Computed values

At the DFT-r2SCAN level, cubic VSi (space group F-43m) shows a magnetization M of 0.50 Bohr magnetons per atom. According to DFT-PBE, tetragonal Sr4N2O (space group I4/mmm) has a theoretical band-gap energy of 0.00 eV. At the DFT-PBEsol level, tetragonal BaMnCu2 (space group P4/mmm) shows a magnetization M of 0.99 Bohr magnetons per atom. According to SevenNet-0 (machine-learned potential), rhombohedral CoAl4 (space group R-3m) has a C44 of 15.13 GPa, a Poisson's ratio (Voigt–Reuss–Hill average) of 0.397, a vL (polycrystal) of 5.911 km s⁻¹, a transverse acoustic velocity vT in polycrystalline form of 2.446 km s⁻¹ and an elastic-constant Debye temperature TD of 334.4 K. According to DFT-PBEsol, monoclinic Rb2O6BrCl (space group Cm) has an average of the 19 shortest interatomic distances from the Rb site of 3.412 angstrom. At the DFT-PBE level, orthorhombic HfGeO4 (hafnium germanate) (space group Cmmm) shows a directional harmonic mean hole mass ⟨1/mh*⟩⁻¹ of 1.724 m_0, a Voigt–Reuss–Hill shear modulus of 110.2 GPa, an E_VRH of 281.0 GPa, a Poisson's ratio (Voigt–Reuss–Hill average) of 0.274 and a vL (polycrystal) of 6.768 km s⁻¹. According to LDA (VWN), trigonal Li2SnF6 (lithium hexafluorostannate) (space group P-31m) has an average electron effective mass of 0.79 m_0. According to DFT-PBEsol, orthorhombic SnHfO4 (space group Cmmm) has an average volume per atom of 12.4 Å^3/atom. At the Stillinger-Weber (force field) level, trigonal HgZn3S3Se (space group P3m1) shows a Voigt–Reuss–Hill shear modulus of 29.57 GPa, an E_VRH of 79.17 GPa, a C11 of 120.8 GPa, a C12 of 61.26 GPa, a C13 of 59.57 GPa and a C33 of 134.8 GPa. According to DFT-r2SCAN, monoclinic PbSiGe2 (space group P2) has an average DOS within approximately ±0.2 eV of the Fermi level of 0.405 states/eV per atom and a mean Fermi velocity ⟨vF⟩ of 9.941 10⁵ m/s. At the DFT-r2SCAN level, orthorhombic TaRuIrCo (space group Pmmm) (uniaxial [100] strain of -1.6%) shows an average DOS within approximately ±0.2 eV of the Fermi level of 0.824 states/eV per atom, a mean Fermi velocity ⟨vF⟩ of 3.902 10⁵ m/s, a ΔE vs. the undeformed cell of 2.646 meV/atom and a longitudinal stress in uniaxial tension (+) or compression (−) of -3.776 GPa. According to GW (G0W0 from PBEsol), sinoite (disilicon dinitride oxide) (+1.2% (001) biaxial strain) has a theoretical band-gap energy of 6.90 eV.